## GaAlSb2 (space group I-42d)
DFT (r2SCAN) results
density: 4.835 g/cm³
mean distance to the nearest neighbour: 2.663 Å
lattice constant a: 6.160 Å
lattice constant c: 12.32 Å
shortest distance from Ga to another atom: 2.660 Å

## Cs4CuAg3Po4 (space group I-42m)
DFT (r2SCAN) results
density: 6.451 g/cm³
mean distance to the nearest neighbour: 3.211 Å
lattice constant a: 7.280 Å
lattice constant c: 17.05 Å
mean distance from Ag to its 4 nearest neighbours: 3.022 Å
mean distance from Cu to its 4 nearest neighbours: 2.882 Å

## orthorhombic MoS8TiW2 (space group Pmm2, #25)
r2SCAN+rVV10 results
density: 5.805 g/cm³
mean distance to the nearest neighbour: 2.403 Å
lattice constant a: 3.198 Å
lattice constant b: 12.30 Å
lattice constant c: 5.585 Å
mean distance from the S site to its 3 nearest neighbours: 2.412 Å

## CoNiF2Br2 (space group Pm)
r2SCAN+rVV10 results
density: 4.764 g/cm³
mean distance to the nearest neighbour: 2.170 Å
mean distance from Co to its 3 nearest neighbours: 2.070 Å
mean distance from Ni to its 3 nearest neighbours: 2.065 Å